Computed values

Compound; Space group; Method; Calculated minimum direct band gap [eV]
S; P3₂21; PBEsol0; 4.180